Task: estimate the r2SCAN with the RPA's correction result for Va_S⁰ in GeS2 (space group I-42d).
Answer: RPA-corrected E_f(V_S) 1.89 eV